LAK predicts that TiTa5Pt2 in P-4m2 has a density of states within about 0.2 eV of the Fermi level of 0.737 states/eV per atom.